We ran PBE+U on cubic Co3Mn4O12Tb [Im-3] and found that its E_f is -1.95 eV/atom.

We ran r2SCAN meta-GGA on rhombohedral GaInO3 [R3c] (+4.5% strain applied along the [0001] axis) and found that its E_strain is 14.21 meV per atom and its σ (uniaxial, tension positive) is 9.258 GPa.

We ran PBE+D3(BJ) on trigonal Al4SSe3 [P3m1] (ε_biax = +0.8% in the (0001) plane) and found that its volume is 24.0 A^3/atom.

We ran MS2 on trigonal C3NbTaW [P3m1] and found that its density of states N(E) averaged over approximately E_F ± 0.2 eV is 0.379 states/eV per atom.

We ran HSE06@PBE on orthorhombic CdMgO4Zn2 [Amm2] (+0.8% strain applied along the [010] axis) and found that its calculated electronic band gap is 2.27 eV.

We ran PBE+D3(BJ) on alpha-OSn [P4/nmm] (+2.4% uniaxial deformation along [001], cell otherwise fixed) (remark: without LO-TO splitting) and found that its top zone-centre optical mode is 449 cm⁻¹.

We ran r2SCAN meta-GGA on orthorhombic Cd3MnTe4 [Pmm2] (ε_biax = +3% in the (001) plane) and found that its lattice parameter along the a axis is 4.733 Å, its b-axis length is 9.473 Å, its c-axis lattice parameter is 6.214 Å, its ρ is 5.379 g/cc, its mean NN distance is 2.806 Å and its shortest Te–neighbor distance in the first coordination shell is 2.758 Å.

When a sheet of CdH2O2 is calculated with HSE06 hybrid DFT, the ionization potential is 5.48 eV.